Formula  Space group  System  Method  Remark  Result
clean (001) surface of C54-TiSi2  -  reaction MoO2Cl2 → MoO2Cl* + Cl* at a full inhibitor layer of aniline (bound by aniline → C6H6N* + H*; 4.5 per nm²), 1.57 nm² cell  optB88-vdW//r2SCAN+rVV10  not checked against measurements; other bonds change too; the slab has a lower form  reaction energy with the products still adsorbed, referenced to the separated reactants -0.79 eV
amorphous SiOCN (hydrogen content 11 at.%, cell composition Si40O40N18C10H14)  -  reaction Si-C + NH3 → Si-NH2 + H-C of one molecule with one Si-C bond, lowest found in a search over such bonds  r2SCAN+rVV10  this method missed its lab check on reaction energies; the glass is a bond-switching model  energy change on reaction, starting from the free gas and the gas-free glass (negative when favoured) -2.58 eV
reaction Rh(hfac)* + O* → Rh* + CF3C(O)2CHC(CF3)O* on Rh(211)  -  hfac: hexafluoroacetylacetonate  harmonic transition-state theory on r2SCAN+rVV10//rev-vdW-DF2  the same calculation in rev-vdW-DF2 missed its lab check on barriers; the slab's lower magnetic state isn't used  200 °C forward rate constant per site at unit coverages, log10(k/s⁻¹) -3.8; 300 °C forward rate constant per site at unit coverages, log10(k/s⁻¹) -0.9; 400 °C forward rate constant per site at unit coverages, log10(k/s⁻¹) 1.2; log10(k_rev/s⁻¹) at 300 °C, per site at unit coverages 5.7
reaction SiHOC(CH3)(CHC(CH3)(O))* → acac* + SiH* on Ni/Si-terminated NiSi(010) (axes b < a < c)  -  acac: acetylacetonate  optB88-vdW//rev-vdW-DF2  not checked against measurements  reaction energy with each species adsorbed separately -0.57 eV
gaseous TaF(NH2)  -  name: amidofluorotantalum  ωB97X-D3(BJ)  a ground state's spin is unsure  zero-point energy correction 0.704 eV; lowest harmonic vibrational wavenumber 120 cm^-1; highest ν_harm 3669 cm^-1
amorphous In-Zn mixed oxide with a molar In-to-Zn ratio of 1:5  -  O atom (bonded to 1 In and 3 Zn; 3.12 Å from the defect) (the lower in coupling of 2 such) at an O vacancy (charge 0; the missing O was bonded to 3 In; nearest metals In at 1.8 Å, In at 1.9 Å, In at 2.3 Å, Zn at 3.1 Å and Zn at 3.2 Å)  LAK on r2SCAN geometries  such values missed their lab check; a learned potential made the glass  ¹⁷O quadrupole coupling constant (C_Q) -2.40 MHz
amorphous InGaZnO4 of low density (5.53 g/cm³)  -  Ga atom (bonded to 4 O at 1.81 to 1.88 Å), defect-free, quenched sample 6  LAK on r2SCAN geometries  such values missed their lab check; a learned potential made the glass; the sign means little, as η is near 1  ⁷¹Ga C_Q 7.5 MHz
amorphous Al2O3 with 7.2 OH/nm²  -  tetraisopropoxohafnium adsorbed, 2.22 nm² cell, gas at 10 Pa  transition-state theory on r2SCAN+rVV10  not checked against measurements; includes a surface proton's move; one patch of a glass that a learned potential made; the slab has a lower form  log10 of the fractional coverage of physisorbed or chemisorbed intact molecules in equilibrium with the gas at 250 °C, not counting reactions 0.0
amorphous In-Zn mixed oxide with a molar In-to-Zn ratio of 1:3  -  O atom (bonded to 3 In; to 4 In without the defect; 2.78 Å from the defect) at an O vacancy (charge +2; the missing O was bonded to 2 In and 2 Zn; nearest metals Zn at 1.8 Å, Zn at 2.4 Å, In at 2.6 Å, Zn at 2.6 Å and In at 2.7 Å)  DFT-r2SCAN  such values missed their lab check; a learned potential made the glass  ¹⁷O quadrupole coupling constant (C_Q) 3.63 MHz; asymmetry parameter η of the electric field gradient tensor 0.78
tetragonal BaTiO3  P4mm  C on Ba's site, in the growth that favours it most, with chemical potentials relative to the elements of 0 eV for C and -4.21 eV for Ba  r2SCAN with HSE06 band edges  the perfect host is probably unstable at 0 K; not checked against measurements  formation energy (charge +2, Fermi level at VBM) -1.60 eV; formation energy (charge 0, Fermi level at VBM) 4.45 eV; defect formation energy with E_F halfway between the VBM and CBM 1.70 eV
the reaction BH2OC(CH3)(CHC(CH3)(O))* → acac* + BH2* on Mo(321)  -  acac: acetylacetonate  harmonic transition-state theory on r2SCAN+rVV10//rev-vdW-DF2  the same calculation in rev-vdW-DF2 missed its lab check on barriers  log₁₀ of the forward rate constant k_f (s⁻¹) at 200 °C 8.0; log₁₀ of the forward rate constant k_f (s⁻¹) at 300 °C 8.9; log₁₀ of the forward rate constant k_f (s⁻¹) at 400 °C 9.5; log10(k_rev/s⁻¹) at 300 °C, per site at unit coverages 0.2; log10 of the reactive sticking coefficient at 300 °C 0.0
monoclinic HfO2  P21/c  interstitial C, charge +3, spin 1/2, about C1 symmetry, nucleus: Hf with 7 O at 2.03 to 2.23 Å and 1 C at 2.62 Å, 2.62 Å from the atom with the most spin  DFT-HSE06  this charge is never the stable one; the isotropic part lacks core polarization  ¹⁷⁷Hf HFC principal value A_ii (lowest in magnitude) 12.7 MHz; principal component of A(¹⁷⁷Hf) with the second-largest magnitude 14.0 MHz; largest-magnitude principal value of the ¹⁷⁷Hf hyperfine tensor 15.0 MHz
SiC  P63mc  Al_Si at an a-type edge threading dislocation, 4H polytype, Burgers vector 1/3⟨11-20⟩, line along [0001], glide plane (1-100), lowest core structure found, one defect per 10.1 Å of line  HSE06 on r2SCAN geometries  the same calculation in r2SCAN missed its lab check in Si; may not be converged with the cell's size; a better reconstructed core would probably bind less  E_b to the dislocation (E_b > 0 attractive), E_F − E_VBM = 0.97 eV 1.71 eV; E_b to the dislocation (E_b > 0 attractive), E_F − E_VBM = 1.89 eV 1.34 eV
step in which adsorbed Sc(CH3)Cl2 and adsorbed H react to give adsorbed ScCl2 and adsorbed CH4 on Al/Sc-terminated Al3Sc(111)  -  -  RPBE//rev-vdW-DF2  the saddle is only one stage's, and another may be higher; DFT didn't follow the whole path  reaction barrier referenced to the separately adsorbed reactants 0.72 eV
interfacial fluorine interstitial in coincidence-matched tetragonal MoSi2(110)/3C-SiC(111) with the SiC slab terminated by Si  -  one solute atom per 0.71 nm², matched at 4:9 surface cells, rotated by 0.1°, SiC strained by -2% and -2.3%  DFT-PBEsol  the same calculation in r2SCAN missed its lab check; an idealized interface, with no sites tried inside the SiC  change in ideal work of separation per segregant atom, Rice-Wang thermodynamic model, segregant on the MoSi2 fracture surface (negative if embrittling) -1.72 eV
ScAl7N8  Cm  interstitial Fe, an ordered alloy  r2SCAN with HSE06 band edges  a lower state may be missing; such peaks were too low in GaN  luminescence band maximum for radiative capture of a hole by the defect with charge 0 2.99 eV
calcium- and hafnium-codoped wurtzite AlN, with 8.33% and 8.33% of cation sites occupied, respectively  -  (0001) film at +1% biaxial strain, one quasi-random Al40Ca4Hf4N48 cell  r2SCAN+rVV10  this method missed its lab check  kt² 12.8 %
Cl_O defect in a-In-Ga-Zn-O with a cation ratio of In:Ga:Zn = 1:1:4  -  at an O site originally bonded to Zn at 1.94 Å, Zn at 1.99 Å, Zn at 2.01 Å, Zn at 2.02 Å  DFT-HSE06  a learned potential made the glass; not checked against measurements; one site in one model; may include the glass's own relaxation  (−1/+1) defect level below the bottom of the conduction band -0.88 eV
wurtzite GaN with B on 16.7% of the cation sites  -  (0001) film at -1% biaxial strain, one quasi-random Ga40B8N48 cell, single domain  DFT-PBEsol  not checked against measurements; functionals disagree widely  piezoelectric coefficient e33 -0.15 C m⁻²
SiH4 on clean Au(111)  -  coverage 0.86 per nm², intact  rev-vdW-DF2  the same calculation in r2SCAN+rVV10 missed its lab check; the real surface's reconstruction is left out  E_ad (negative values indicate attraction to the surface) -0.24 eV
elementary step CN* → C* + N* on Ti5Si3(0001) (Si/Ti-terminated)  -  -  harmonic transition-state theory on RPBE//rev-vdW-DF2  the program warned about an electronic state; a lower minimum than the products' lies just after the saddle  log10(k_rev/s⁻¹) at 300 °C, per site at unit coverages -9.8
solid Al(C17H30N3)(Me)2 (C17H30N3 has SMILES C1CCC(N=C([N-]C2CCCCC2)N2CCCC2)CC1)  -  molecular crystal, space group Pbcn, 4 formula units per primitive cell  r2SCAN+rVV10//rev-vdW-DF2  the same calculation in rev-vdW-DF2 missed its lab check on differences between like compounds  ΔE_sub (static, no vibrations) 147.0 kJ mol⁻¹; ΔH_subl at 298 K (est., static energy less 2RT) 142.0 kJ mol⁻¹
organosilicate glass (SiCOH) with CH3/Si = 2/3 (Si27C18O45H54 model)  -  reaction Si-O + H2O → Si-OH + H-O of one molecule with one Si-O bond, at one 1.64 Å bond picked for a low product, with the attacked Si bonded to 3 O and 1 C, and the leaving O to 2 Si at an angle of 140° to the bond  r2SCAN on r2SCAN+rVV10 geometries  the same calculation in r2SCAN+rVV10 missed its lab check on reaction energies; the glass is a bond-switching model  energy change on reaction, starting from the free gas and the gas-free glass (negative when favoured) -0.33 eV
interstitial H in amorphous In-Ga-Zn oxide (In:Ga:Zn = 1:4:1)  -  174-atom sample no. 6  DD-PBE0  a learned potential made the glass; not checked against measurements  thermodynamic transition level (+1/-1) below E_C (most favorable site per charge state, only hydride configurations at q = -1) 0.11 eV; +1/-1 transition level depth below the conduction band edge, from the global-minimum site of each charge state 0.39 eV